{"formula": "WNi7", "sg": "I4/mmm, No. 139", "xc": "PBEsol", "energy of formation [eV/atom]": -0.05}